Crystal; Case; Method; Bond distance d(S–H) [Å]; r(S-S) [Å]
gaseous H2S2; name: disulfane; ωB97X-D3(BJ); 1.342; 2.045